| compound | symmetry | method | result |
|---|---|---|---|
| As2BaZn2 | Fddd | r²SCAN+rVV10 | distance to the next valence band 0.01 eV |
| Ta2Co3Ir3 | Pmmm | r2SCAN | plasma frequency 3.00 eV; rms Fermi velocity 2.89 ×10⁵ m/s; resistivity times mean free path 17.5 ×10⁻¹⁶ Ω m²; lowest plasma frequency 1.61 eV; highest plasma frequency 3.55 eV; resistivity times mean free path along best axis 13.1 ×10⁻¹⁶ Ω m² |